First-principles data

Crystal & Symmetry & Case & Method & Remark & Result \\
\hline
Y2SiS(110) surface & I4_1/amd, tetragonal & 9.9 Å film & MS-PBEl & doubtful: it includes the strain energy of another functional's geometry & surface formation energy 1.33 J m-2 \\
ScHfIrPd & F-43m & - & HSE06 & doubtful: it includes the strain energy of another functional's geometry & enthalpy of formation -1.05 eV atom⁻¹ \\
Sr2CuP2O8 & C2/m, monoclinic & - & HSE06 & not the ground state & calculated highest occupied to lowest unoccupied eigenvalue gap 3.672 eV; largest atomic spin magnetic moment 0.770 Bohr magnetons \\
ScPdSi(11-20) surface & P-6m2, hexagonal & 8.4 Å film & r2SCAN & - & D(E) averaged from about 0.2 eV below to about 0.2 eV above EF 0.383 states/eV per atom \\